DFT results

Calculations on trigonal HgCd3S2Se2 in P3m1 with PET-OMat-S (machine-learned potential) yield a Voigt–Reuss–Hill shear modulus of 16.04 GPa, a Young's modulus (Voigt–Reuss–Hill average) of 43.22 GPa, a C11 of 69.16 GPa, a C12 of 39.15 GPa, a C13 of 32.22 GPa and a C33 of 79.29 GPa.

Calculations on triclinic ZnCdMgTe3 in P1 with MACE-MPA-0+D3(BJ) (machine-learned potential) yield a Voigt–Reuss–Hill shear modulus of 14.00 GPa, a Young's modulus (Voigt–Reuss–Hill average) of 38.00 GPa, a Voigt-Reuss-Hill Poisson ratio ν_VRH of 0.358, a longitudinal acoustic velocity (polycrystalline average) of 3.542 km s⁻¹, a S-wave velocity of the polycrystalline material of 1.668 km s⁻¹ and a θD from elastic constants of 175.7 K.

With DFT-PBEsol, we obtain for monoclinic CaOF in C2/m a Voigt–Reuss–Hill shear modulus of 43.38 GPa, a Young's modulus (Voigt–Reuss–Hill average) of 112.4 GPa, a Voigt-Reuss-Hill Poisson ratio ν_VRH of 0.295, a longitudinal acoustic velocity (polycrystalline average) of 6.806 km s⁻¹ and a S-wave velocity of the polycrystalline material of 3.667 km s⁻¹.

Calculations on Au2InGaO4 in Pnnm with PET-MAD-S 1.6+D3(BJ) (machine-learned potential) yield a Voigt–Reuss–Hill shear modulus of 41.84 GPa, a Young's modulus (Voigt–Reuss–Hill average) of 115.0 GPa, a Voigt-Reuss-Hill Poisson ratio ν_VRH of 0.374, a longitudinal acoustic velocity (polycrystalline average) of 4.533 km s⁻¹, a S-wave velocity of the polycrystalline material of 2.034 km s⁻¹ and a θD from elastic constants of 289.1 K.

Calculations on rhombohedral Zn4CdSeTe4 in R3m with Stillinger-Weber (force field) yield a Voigt–Reuss–Hill shear modulus of 21.92 GPa, a Young's modulus (Voigt–Reuss–Hill average) of 57.88 GPa, a C11 of 81.48 GPa, a C12 of 38.58 GPa, a C13 of 37.58 GPa and a C33 of 92.55 GPa.

Calculations on orthorhombic Ta4TiZr3Si4 in Amm2 with PET-OMAD-S (machine-learned potential) yield a Voigt–Reuss–Hill shear modulus of 51.49 GPa, a Young's modulus (Voigt–Reuss–Hill average) of 138.9 GPa, a maximum phonon frequency at Γ (simulation cell) of 363.9 cm⁻¹, a Voigt-Reuss-Hill Poisson ratio ν_VRH of 0.348, a longitudinal acoustic velocity (polycrystalline average) of 4.907 km s⁻¹ and a S-wave velocity of the polycrystalline material of 2.367 km s⁻¹.

With DFT-PBEsol, we obtain for Sr2CdBiSb in Cmc21 a Voigt–Reuss–Hill shear modulus of 18.46 GPa, a Young's modulus (Voigt–Reuss–Hill average) of 46.37 GPa, a Voigt-Reuss-Hill Poisson ratio ν_VRH of 0.256, a longitudinal acoustic velocity (polycrystalline average) of 3.015 km s⁻¹ and a S-wave velocity of the polycrystalline material of 1.726 km s⁻¹.

Calculations on rock-salt NaBr in Fm-3m with PET-OMAD-S (machine-learned potential) yield a Voigt–Reuss–Hill shear modulus of 12.31 GPa, a Young's modulus (Voigt–Reuss–Hill average) of 30.83 GPa, a C11 of 44.69 GPa, a C12 of 8.74 GPa, a C44 of 9.52 GPa and a Voigt-Reuss-Hill Poisson ratio ν_VRH of 0.252. Experiment gives NaBr (Fm-3m) a shear modulus of 11.6 GPa, a Young's modulus of 29 GPa, a C11 of 38.7 GPa (rock-salt, single crystal, 293 K), a C12 of 10.01 GPa (cubic, single crystal, 300 K), a C44 of 9.7 GPa (rock-salt, single crystal, 293 K) and a Poisson's ratio of 0.26 (cubic, 293 K, polycrystal average from single-crystal data).

Calculations on tetragonal MoWCaSrO8 in I-4 with PET-OMat-S (machine-learned potential) yield a Voigt–Reuss–Hill shear modulus of 28.66 GPa, a Young's modulus (Voigt–Reuss–Hill average) of 75.30 GPa, a C11 of 115.8 GPa, a C12 of 54.38 GPa, a C13 of 42.21 GPa and a C33 of 101.2 GPa.

Calculations on tetragonal MgRb2SiS4 in I-42m with PET-OMAD-S (machine-learned potential) yield a Voigt–Reuss–Hill shear modulus of 15.12 GPa, a Young's modulus (Voigt–Reuss–Hill average) of 38.37 GPa, a C11 of 51.14 GPa, a C12 of 11.91 GPa, a C13 of 8.47 GPa and a C33 of 97.77 GPa.

Calculations on rhombohedral Al9Y2Sr in R-3m with SevenNet-l3i5 (machine-learned potential) yield a Voigt–Reuss–Hill shear modulus of 18.69 GPa, a Young's modulus (Voigt–Reuss–Hill average) of 51.16 GPa, a C11 of 87.78 GPa, a C12 of 54.98 GPa, a C13 of 48.63 GPa and a C33 of 105.2 GPa.

With DFT-PBEsol, we obtain for tetragonal KNa2PO4 in I-42m a Voigt–Reuss–Hill shear modulus of 23.54 GPa, a Young's modulus (Voigt–Reuss–Hill average) of 60.80 GPa, a C11 of 110.5 GPa, a C12 of 21.64 GPa and a C13 of 37.92 GPa.

Calculations on cubic AgNb6Ta in Pm-3 with MACE-MPA-0 (machine-learned potential) yield a Voigt–Reuss–Hill shear modulus of 49.91 GPa, a Young's modulus (Voigt–Reuss–Hill average) of 134.8 GPa, a C11 of 241.0 GPa, a C12 of 105.2 GPa, a C44 of 40.55 GPa and a Voigt-Reuss-Hill Poisson ratio ν_VRH of 0.351.

Calculations on tetragonal Al3Co2 in I4/mmm with PET-OMat-S (machine-learned potential) yield a Voigt–Reuss–Hill shear modulus of 67.76 GPa, a Young's modulus (Voigt–Reuss–Hill average) of 175.8 GPa, a C11 of 187.3 GPa, a C12 of 148.5 GPa, a C13 of 110.4 GPa and a C33 of 191.3 GPa.

With MACE-MPA-0 (machine-learned potential), we obtain for tetragonal PdIrGe4 in P4/mmm a Voigt–Reuss–Hill shear modulus of 15.60 GPa, a Young's modulus (Voigt–Reuss–Hill average) of 44.78 GPa, a C11 of 134.4 GPa, a C12 of 105.0 GPa, a C13 of 104.6 GPa and a C33 of 137.3 GPa.

Calculations on hexagonal SnNi6Hf in P-6m2 with MACE-MPA-0 (machine-learned potential) yield a Voigt–Reuss–Hill shear modulus of 60.73 GPa, a Young's modulus (Voigt–Reuss–Hill average) of 163.2 GPa, a C11 of 258.2 GPa, a C12 of 144.6 GPa, a C13 of 120.6 GPa and a C33 of 278.6 GPa.

Calculations on IrWO4 in I41md with MACE-MPA-0 (machine-learned potential) yield a Voigt–Reuss–Hill shear modulus of 74.01 GPa, a Young's modulus (Voigt–Reuss–Hill average) of 200.8 GPa, a maximum phonon frequency at Γ (simulation cell) of 566.6 cm⁻¹, a Voigt-Reuss-Hill Poisson ratio ν_VRH of 0.356, a longitudinal acoustic velocity (polycrystalline average) of 5.634 km s⁻¹ and a S-wave velocity of the polycrystalline material of 2.661 km s⁻¹.

With PET-OMAD-S+D3(BJ) (machine-learned potential), we obtain for trigonal LuLa3S6 in P3m1 (remark: doubtful: it relaxed to a cell whose proportions differ from the given one's by over 8%) a Voigt–Reuss–Hill shear modulus of 18.32 GPa, a Young's modulus (Voigt–Reuss–Hill average) of 50.11 GPa, a C11 of 98.40 GPa, a C12 of 54.97 GPa, a C13 of 56.18 GPa and a C33 of 61.53 GPa.

With DFT-HSE06, we obtain for tetragonal Ga2AsBi in I-42d a Voigt–Reuss–Hill shear modulus of 34.84 GPa, a Young's modulus (Voigt–Reuss–Hill average) of 86.26 GPa, a C11 of 88.25 GPa, a C12 of 37.72 GPa, a C13 of 38.91 GPa and a C33 of 86.49 GPa.

With PET-OMat-S (machine-learned potential), we obtain for orthorhombic Ti3NbSi4 in Pmm2 a Voigt–Reuss–Hill shear modulus of 66.91 GPa, a Young's modulus (Voigt–Reuss–Hill average) of 173.3 GPa, a Voigt-Reuss-Hill Poisson ratio ν_VRH of 0.295, a longitudinal acoustic velocity (polycrystalline average) of 6.971 km s⁻¹, a S-wave velocity of the polycrystalline material of 3.759 km s⁻¹ and a θD from elastic constants of 503.3 K.

Calculations on monoclinic AlGa2YN4 in Pm with SevenNet-l3i5 (machine-learned potential) yield a Voigt–Reuss–Hill shear modulus of 58.16 GPa, a Young's modulus (Voigt–Reuss–Hill average) of 154.3 GPa, a Voigt-Reuss-Hill Poisson ratio ν_VRH of 0.327, a longitudinal acoustic velocity (polycrystalline average) of 6.729 km s⁻¹, a S-wave velocity of the polycrystalline material of 3.415 km s⁻¹ and a θD from elastic constants of 485.1 K.

With PET-OMat-S (machine-learned potential), we obtain for rhombohedral NbLiTeO6 in R3 a Voigt–Reuss–Hill shear modulus of 89.79 GPa, a Young's modulus (Voigt–Reuss–Hill average) of 212.7 GPa, a C11 of 216.3 GPa, a C12 of 21.69 GPa, a C13 of 77.29 GPa and a C33 of 240.2 GPa.

With MACE-MPA-0 (machine-learned potential), we obtain for rhombohedral Al2Zn6Mg3Li in R3m a Voigt–Reuss–Hill shear modulus of 31.27 GPa, a Young's modulus (Voigt–Reuss–Hill average) of 78.27 GPa, a maximum phonon frequency at Γ (simulation cell) of 317.7 cm⁻¹, an alloy formation enthalpy from the R-3m parent compounds Mg2Zn3Al and Li2Zn3Al of -11.86 meV/atom, a Voigt-Reuss-Hill Poisson ratio ν_VRH of 0.251 and a longitudinal acoustic velocity (polycrystalline average) of 4.671 km s⁻¹.

With PET-OMat-S (machine-learned potential), we obtain for In2AlAs3 in C2221 a Voigt–Reuss–Hill shear modulus of 29.45 GPa, a Young's modulus (Voigt–Reuss–Hill average) of 74.76 GPa, a Voigt-Reuss-Hill Poisson ratio ν_VRH of 0.269, a Vickers hardness (empirical model) of 4.447 GPa, a longitudinal acoustic velocity (polycrystalline average) of 4.377 km s⁻¹ and a S-wave velocity of the polycrystalline material of 2.460 km s⁻¹.